Task: estimate the LDA result for MgRuSi in P4/nmm, No. 129.
Answer: average vacancy-set energy 2.33 eV

Task: estimate the PBEsol result for ScZrRe3Al in P63mc.
Answer: average vacancy-set energy 3.43 eV

Task: estimate the r2SCAN result for Ti4MoSi4 in P41212.
Answer: average vacancy-set energy 1.98 eV

Task: estimate the r2SCAN result for ScPt in P63/mmc, No. 194.
Answer: average vacancy-set energy 1.93 eV

Q: What does r2SCAN+rVV10 give for TiNiAl2 in P4/mmm, No. 123?
A: The average vacancy-set energy is 1.37 eV.

Q: What does r2SCAN give for Zr5Al13Ge2 in I4/m, No. 87?
A: The average vacancy-set energy is 1.71 eV.

Task: estimate the r2SCAN result for Sc2Zr2Mn3Fe3Ru2 in P-6m2, No. 187.
Answer: average vacancy-set energy 2.59 eV

Task: estimate the r2SCAN result for Hf2ZrSi2 in P4/mbm, No. 127.
Answer: average vacancy-set energy 2.91 eV

Task: estimate the r2SCAN+rVV10 result for SrTh2BiSb2 in P-3m1, No. 164.
Answer: average vacancy-set energy 2.35 eV

Q: What does r2SCAN give for CeUSb2 in P4/mmm?
A: The average vacancy-set energy is 2.60 eV.

Q: What does r2SCAN give for Sc6InGa in Fm-3m?
A: The average vacancy-set energy is 1.67 eV.

Q: What does r2SCAN give for LaYAl4 in F-43m, No. 216?
A: The average vacancy-set energy is 1.43 eV.